Computed values

compound; space group; functional; result; lab value
galena (lead sulfide); No. 225; r²SCAN+rVV10; "mass per unit volume 7.58 g/cm³; cohesion energy 3.76 eV/atom"; density 7.61 g/cm³ (cubic), cohesive energy 574.2 kJ/mol (298 K)
triclinic CaAl₂TaS₆; No. 2; r²SCAN+rVV10; "mass per unit volume 3.56 g/cm³; E_hull (compound itself excluded from the hull) 43 meV per atom; cohesion energy 5.12 eV/atom"; -
cubic Li₆NI₃; No. 225; DFT-r2SCAN; "mass per unit volume 3.33 g/cm³; E_hull (compound itself excluded from the hull) 35 meV per atom; cohesion energy 2.80 eV/atom"; -
Mo2Sb3P2; P1; r²SCAN+rVV10; "mass per unit volume 6.76 g/cm³; E_hull (compound itself excluded from the hull) 50 meV per atom; cohesion energy 4.29 eV/atom; density of states at the Fermi level 0.30 per eV per atom"; -